Computed values

formula; case; method; remark; quadrupole coupling C_Q of ¹⁷O [MHz]
low-density a-InGaZnO4 (ρ = 4.75 g/cm³); "O atom (bonded to 2 In and 1 Ga; 3.38 Å from the defect) at an O vacancy holding one H (charge +1; as H on metal; the missing O was bonded to 1 In, 1 Ga and 1 Zn; nearest metals Zn at 1.8 Å, Ga at 2.2 Å, In at 2.2 Å, Ga at 3.2 Å and Zn at 3.7 Å)"; LAK on r2SCAN geometries; "such values missed their lab check; a learned potential made the glass"; 4.09